optB88-vdW//rev-vdW-DF2 predicts that Mo(110): cyclo[CCCCHCH(O)CH]* → cyclo[CCCCCH(O)CH]* + H* (remark: the same calculation in rev-vdW-DF2 missed its lab check) has a reaction barrier measured from the adsorbed reactant of 0.87 eV.
r2SCAN+rVV10//rev-vdW-DF2 gives N2H4(ad) → NH2NH(ad) + H(ad) on Cp/Ru(0001) (Cp precoverage 1.9 × 10¹⁴ cm⁻²) (slab area 1.59 × 10⁻¹⁴ cm² per cell) (remark: the same calculation in rev-vdW-DF2 missed its lab check on clean surfaces' barriers) a reaction barrier measured from the adsorbed reactant of 0.88 eV and an activation energy of the reverse reaction from the separately adsorbed products of 1.78 eV.
r2SCAN+rVV10//rev-vdW-DF2 gives the reaction Al(CH3CH(CH2)CH3)3* → Al(CH3CH(CH2)CH3)2* + CH3CH(CH2)CH3* on Al-terminated θ-CuAl2(001) precovered with 1.1 acac per nm² (1.83 nm² cell, acac: acetylacetonate) (remark: the same calculation in rev-vdW-DF2 missed its lab check on clean surfaces' barriers; the surface itself rearranges; the barrier may be too high, as the path starts above the reactants' lowest state; the layer rearranges into a higher form than its reference, and a lower one may exist) a reaction barrier measured from the adsorbed reactant of 0.60 eV.
r2SCAN+rVV10//rev-vdW-DF2 gives the reaction CHNCH* → CHNC* + H* on Ir(111) (remark: the same calculation in rev-vdW-DF2 missed its lab check) a reaction barrier measured from the adsorbed reactant of 0.62 eV.
RPBE//rev-vdW-DF2 predicts that CHC* → CH* + C* on Si-terminated TiSi2(111) in the C54 structure (remark: the surface itself rearranges) has a reaction barrier measured from the adsorbed reactant of 0.84 eV.
r2SCAN+rVV10//rev-vdW-DF2 predicts that CH3CH(CH2)CH3* ⟶ CH3C(CH2)CH3* + H* at the Al-terminated (110) facet of γ-phase TiAl (remark: the same calculation in rev-vdW-DF2 missed its lab check; the slab's lower magnetic state isn't used) has a reaction barrier measured from the adsorbed reactant of 0.90 eV.
rev-vdW-DF2 predicts that the reaction AlHF2* → AlHF* + F* on W(110) (remark: this method missed its lab check) has a reaction barrier measured from the adsorbed reactant of 0.54 eV and an apparent activation energy relative to the gas-phase reactant of -1.95 eV.
optB88-vdW//rev-vdW-DF2 predicts that the reaction RhCl(CO)2* → Rh(CO)2* + Cl* on Rh(111) precovered with 9.9 O per nm² (1.01 nm² cell) (remark: the same calculation in rev-vdW-DF2 missed its lab check on clean surfaces' barriers; the layer rearranges into a higher form than its reference, and a lower one may exist; the search may have missed a lower arrangement of the layer) has a reaction barrier measured from the adsorbed reactant of 0.70 eV, an activation energy of the reverse reaction from the separately adsorbed products of 0.19 eV, an apparent activation energy relative to the gas-phase reactant of -1.37 eV and a coverage-induced shift of the transition-state energy from its clean-surface value, both relative to the gas phase of 1.93 eV.
RPBE//rev-vdW-DF2 predicts that Ti(HCl)(NH)Cl3(a) → Ti(NH)Cl3(a) + HCl(a), TiN(100), N/Ti termination (remark: freeing the products takes more than this barrier; only an estimate, as no saddle converged; a reactant or product has no intact minimum; the top lies below the separated reactants or products) has a reaction barrier measured from the adsorbed reactant of -0.06 eV.
optB88-vdW//rev-vdW-DF2 predicts that the reaction C2H4* → 2 CH2* on Si/Ti-terminated Ti5Si3(0001) (remark: the same calculation in rev-vdW-DF2 missed its lab check; the program warned about an electronic state) has a reaction barrier measured from the adsorbed reactant of 1.25 eV and an apparent activation energy relative to the gas-phase reactant of -0.61 eV.
RPBE//rev-vdW-DF2 predicts that the SiO* ⟶ O* + Si* dissociation on the Si-terminated (110) facet of Mo3Si has a reaction barrier measured from the adsorbed reactant of 0.93 eV and an apparent activation energy relative to the gas-phase reactant of -1.23 eV.
r2SCAN+rVV10//rev-vdW-DF2 gives the surface reaction CHCHO_ads → HCO_ads + CH_ads over Ni(111) (remark: the same calculation in rev-vdW-DF2 missed its lab check) a reaction barrier measured from the adsorbed reactant of 0.91 eV.
rev-vdW-DF2 gives MoOBr4* → MoOBr3* + Br* on the Mo/Si-terminated (110) surface of tetragonal MoSi2 (remark: this method missed its lab check; the barrier may be too low, as DFT didn't follow the whole path) a reaction barrier measured from the adsorbed reactant of 0.37 eV and an apparent activation energy relative to the gas-phase reactant of -5.19 eV.
optB88-vdW//rev-vdW-DF2 gives the TaN(10-11) surface reaction C2H2* → CHC* + H* (ε phase, N-terminated slab) (remark: the same calculation in rev-vdW-DF2 missed its lab check) a reaction barrier measured from the adsorbed reactant of 1.29 eV and an apparent activation energy relative to the gas-phase reactant of -2.30 eV.
rev-vdW-DF2 predicts that the reaction (Cp)* → CHCHCHCHCH* on Si-terminated TaSi2(10-12) (remark: this method missed its lab check) has a reaction barrier measured from the adsorbed reactant of 1.09 eV.
optB88-vdW//rev-vdW-DF2 predicts that the reaction AlCpCl* → Al(Cp)* + Cl* on Al/Ir-terminated IrAl(110) (remark: the same calculation in rev-vdW-DF2 missed its lab check) has a reaction barrier measured from the adsorbed reactant of 0.95 eV.
RPBE//rev-vdW-DF2 predicts that the reaction SiH3CH3* → SiH2CH3* + H* on Si-terminated HfSi(210) (axes b < c < a) has a reaction barrier measured from the adsorbed reactant of 0.20 eV and an apparent activation energy relative to the gas-phase reactant of -0.29 eV.
RPBE//rev-vdW-DF2 gives the reaction CNC(CH3)NC* → CNC(CH2)NC* + H* on Co(0001) a reaction barrier measured from the adsorbed reactant of 2.10 eV.
rev-vdW-DF2 predicts that CH2OH_ads → CH2_ads + OH_ads on Mo2N(001) (β phase, Mo/N surface termination) (remark: this method missed its lab check; the program warned about an electronic state) has a reaction barrier measured from the adsorbed reactant of 0.47 eV.
r2SCAN+rVV10//rev-vdW-DF2 gives the reaction AlH(MeCp)* → Al(MeCp)* + H* on Al/Sc-terminated Al3Sc(111) (remark: the same calculation in rev-vdW-DF2 missed its lab check) a reaction barrier measured from the adsorbed reactant of 0.25 eV.
rev-vdW-DF2 gives the reaction Ni(EtCp)* → Ni(cyclo[C(CHCH3)CHCHCHCH])* + H* on Ni-terminated δ-Ni2Si(100) (axes b < a < c) (remark: this method missed its lab check; the barrier may be too low, as DFT didn't follow the whole path) a reaction barrier measured from the adsorbed reactant of 0.24 eV.
RPBE//rev-vdW-DF2 gives the reaction Ru(dmbd)(CO)3* → Ru(CO)3* + dmbd* on Ru/Si-terminated CsCl-type RuSi(110) (dmbd: 2,3-dimethylbutadiene) (remark: the path may rise further; only an estimate, as no saddle converged; the reactant is unbound in this method, so this means little) a reaction barrier measured from the adsorbed reactant of 0.79 eV.
optB88-vdW//rev-vdW-DF2 predicts that the cyclo[C(CH2CH3)(SiH2)CHCHCHCH](a) → cyclo[C(CH2CH3)(SiH)CHCHCHCH](a) + H(a) step on a CoSi2(111) slab with Si termination (remark: the same calculation in rev-vdW-DF2 missed its lab check) has a reaction barrier measured from the adsorbed reactant of 0.05 eV.
r2SCAN+rVV10//rev-vdW-DF2 gives the reaction W((CH3)3CN)2(N(CH3)2)2* → W(CH3C(CH2)(CH3)N)((CH3)3CN)(N(CH3)2)2* + H* on Si-terminated tetragonal WSi2(112) (remark: the same calculation in rev-vdW-DF2 missed its lab check) a reaction barrier measured from the adsorbed reactant of 1.60 eV and an apparent activation energy relative to the gas-phase reactant of -1.62 eV.